Calculated properties

r2SCAN+rVV10 predicts that HfCl4 adsorbed on a full inhibitor layer of 1,3-dimethylimidazol-2-ylidene (bound by IMe → C5H7N2* + ½ H2; 3.4 per nm²), less one molecule per cell, on bare Cu(111) slab (A = 1.48 nm² per cell) has a shortest distance from the molecule's Hf to the surface's Cu of 2.80 Å, a height of the precursor Hf atom above the topmost heavy atom of the undisturbed layer of -1.9 Å and a net Bader charge of the adsorbed molecule of -0.41 e.